Within r2SCAN+DMFT at 600 K with J = 1.1 eV and a fixed double counting, TbHoFe₄ (F4̄3m) (j: 1.1, double counting: fixed, bands: r2scan, kelvin: 600, wavelength: 5000) (remark: 4f levels left out) is found to have a paramagnetic gap from the DMFT optics calculation of 0.0 eV, a DMFT reflectance at 5000 nm of 84 %, a DMFT-calculated linear absorption coefficient for 5000 nm light of 27.8 per μm, a DMFT optical conductivity integrated up to 0.5 eV, normalized to the band-structure value of 99 %, a fraction of incident solar energy absorbed by the flat metal surface in DMFT of 36.3 % and a daylight transmittance of a 10 nm film of the metal from dynamical mean-field theory of 20 %. InIrO4 (P2/c) (double counting: following, bands: r2scan, kelvin: 600, wavelength: 633) was studied in r2SCAN+DMFT at 600 K with no U on the anions, where its paramagnetic gap from the DMFT optics calculation equals 0.0 eV, its DMFT reflectance at 633 nm equals 24 %, its DMFT-calculated linear absorption coefficient for 633 nm light equals 22.9 per μm, its DMFT optical conductivity integrated up to 0.5 eV, normalized to the band-structure value equals 94 %, its fraction of incident solar energy absorbed by the flat metal surface in DMFT equals 67 % and its visible light transmittance of a 10 nm film (DMFT) equals 64.9 %. Heusler TiMnCo2 (Fm-3m) (double counting: fixed, bands: r2scan, kelvin: 600, wavelength: 5000) was studied in r2SCAN+DMFT at 600 K with a fixed double counting, where its paramagnetic gap from the DMFT optics calculation equals 0.0 eV, its DMFT reflectance at 5000 nm equals 81 %, its DMFT-calculated linear absorption coefficient for 5000 nm light equals 24.2 per μm, its DMFT optical conductivity integrated up to 0.5 eV, normalized to the band-structure value equals 48 %, its solar-weighted absorptance of a smooth, flat surface from dynamical mean-field theory equals 37 % and its daylight transmittance of a 10 nm film of the metal from dynamical mean-field theory equals 13 %. TaFeB₃ (Cmcm) (double counting: fixed, kelvin: 600, wavelength: 555) was studied in r2SCAN+DMFT at 600 K with a fixed double counting, where its paramagnetic gap from the DMFT optics calculation equals 0.0 eV, its DMFT reflectance at 555 nm equals 54 %, its DMFT-calculated linear absorption coefficient for 555 nm light equals 72.8 per μm, its DMFT optical conductivity integrated up to 0.5 eV, normalized to the band-structure value equals 95 %, its fraction of incident solar energy absorbed by the flat metal surface in DMFT equals 42 % and its daylight transmittance of a 10 nm film of the metal from dynamical mean-field theory equals 20 %. Measurements on Co (A1, Fm-3m) find a band gap of 0 eV (metallic, no gap). Co (Fm-3m) (double counting: fixed, bands: r2scan, kelvin: 600, wavelength: 5000) was studied in r2SCAN+DMFT at 600 K with a fixed double counting, where its paramagnetic gap from the DMFT optics calculation equals 0.0 eV, its DMFT reflectance at 5000 nm equals 94 %, its DMFT-calculated linear absorption coefficient for 5000 nm light equals 58.0 per μm, its DMFT optical conductivity integrated up to 0.5 eV, normalized to the band-structure value equals 74 %, its solar-weighted absorptance of a smooth, flat surface from dynamical mean-field theory equals 22.2 % and its daylight transmittance of a 10 nm film of the metal from dynamical mean-field theory equals 21 %. Mn₃Co₄Ge (Im3̄m) (j: 1.1, double counting: fixed, bands: r2scan, kelvin: 600, wavelength: 5000) was studied in r2SCAN+DMFT at 600 K with J = 1.1 eV and a fixed double counting, where its paramagnetic gap from the DMFT optics calculation equals 0.0 eV, its DMFT reflectance at 5000 nm equals 81 %, its DMFT-calculated linear absorption coefficient for 5000 nm light equals 23.5 per μm, its DMFT optical conductivity integrated up to 0.5 eV, normalized to the band-structure value equals 34 %, its fraction of incident solar energy absorbed by the flat metal surface in DMFT equals 39.1 % and its daylight transmittance of a 10 nm film of the metal from dynamical mean-field theory equals 17 %. When MnAs (P63/mmc) is measured, the band gap is 0 eV (metallic, no gap). Within r2SCAN+DMFT at 600 K with J = 1.2 eV, no U on the anions and a fixed double counting, alpha-MnAs (P63/mmc) (j: 1.2, double counting: fixed, bands: r2scan, kelvin: 600, wavelength: 5000) is found to have a paramagnetic gap from the DMFT optics calculation of 0.0 eV, a DMFT reflectance at 5000 nm of 82 %, a DMFT-calculated linear absorption coefficient for 5000 nm light of 25.5 per μm, a DMFT optical conductivity integrated up to 0.5 eV, normalized to the band-structure value of 78 %, a fraction of incident solar energy absorbed by the flat metal surface in DMFT of 41.3 % and a daylight transmittance of a 10 nm film of the metal from dynamical mean-field theory of 23 %. Tb₃Co₂Zn₃ (Cmcm) (double counting: fixed, bands: r2scan, kelvin: 600, wavelength: 5000) was studied in r2SCAN+DMFT at 600 K with a fixed double counting (remark: 4f levels left out), where its paramagnetic gap from the DMFT optics calculation equals 0.0 eV, its DMFT reflectance at 5000 nm equals 86 %, its DMFT-calculated linear absorption coefficient for 5000 nm light equals 30.3 per μm, its DMFT optical conductivity integrated up to 0.5 eV, normalized to the band-structure value equals 95 %, its solar-weighted absorptance of a smooth, flat surface from dynamical mean-field theory equals 36.5 % and its daylight transmittance of a 10 nm film of the metal from dynamical mean-field theory equals 22 %. Within r2SCAN+DMFT at 600 K with a fixed double counting, MnRhAl2 (I4/mmm) (double counting: fixed, bands: r2scan, kelvin: 600, wavelength: 5000) is found to have a paramagnetic gap from the DMFT optics calculation of 0.0 eV, a DMFT reflectance at 5000 nm of 84 %, a DMFT-calculated linear absorption coefficient for 5000 nm light of 27.3 per μm, a DMFT optical conductivity integrated up to 0.5 eV, normalized to the band-structure value of 55 %, a solar-weighted absorptance of a smooth, flat surface from dynamical mean-field theory of 45.5 % and a daylight transmittance of a 10 nm film of the metal from dynamical mean-field theory of 29 %. Within r2SCAN+DMFT at 600 K with a fixed double counting, Fe₄Ni₅Zn (P4/mmm) (double counting: fixed, bands: r2scan, kelvin: 600, wavelength: 5000) is found to have a paramagnetic gap from the DMFT optics calculation of 0.0 eV, a DMFT reflectance at 5000 nm of 86 %, a DMFT-calculated linear absorption coefficient for 5000 nm light of 32.8 per μm, a DMFT optical conductivity integrated up to 0.5 eV, normalized to the band-structure value of 56 %, a solar-weighted absorptance of a smooth, flat surface from dynamical mean-field theory of 30.7 % and a daylight transmittance of a 10 nm film of the metal from dynamical mean-field theory of 23 %. Within r2SCAN+DMFT at 600 K with a fixed double counting, Co₂NbSn (Fm3̄m) (double counting: fixed, bands: r2scan, kelvin: 600, wavelength: 5000) is found to have a paramagnetic gap from the DMFT optics calculation of 0.0 eV, a DMFT reflectance at 5000 nm of 81 %, a DMFT-calculated linear absorption coefficient for 5000 nm light of 22.0 per μm, a DMFT optical conductivity integrated up to 0.5 eV, normalized to the band-structure value of 79 %, a solar-weighted absorptance of a smooth, flat surface from dynamical mean-field theory of 42.4 % and a daylight transmittance of a 10 nm film of the metal from dynamical mean-field theory of 13 %. Within r2SCAN+DMFT at 600 K with no U on the anions and a fixed double counting, V₃MoO₆ (R3) (double counting: fixed, bands: r2scan, kelvin: 600, wavelength: 633) (remark: as a metal, which may be false) is found to have a paramagnetic gap from the DMFT optics calculation of 0.0 eV.